{"formula": "α-cristobalite SiO2(101) slab bearing 4.9 single silanols (≡Si-OH) per square nanometer of surface", "case": "those unreacted O-H bonds that were held in place (5 per cell) around the step O-HfCl(OH)2* + H2O → O-Hf(OH)3* + HCl (earlier: HfCl4 binds at O-H and loses Cl as HCl, then H2O replaces the grafted group's Cl with OH, releasing HCl (twice)), lateral cell size 1.6 nm²", "xc": "finite-field PBEsol", "remark": "not checked against measurements; each bond is taken as a local mode", "total IR intensity of their stretching modes before the reaction step (electric field normal to the surface) [km/mol]": 321}